| Crystal | Symmetry | Method | ΔEf [eV/atom] |
|---|---|---|---|
| Cu3TaSe2S2 | Cmm2 | DFT-PBE | -0.58 |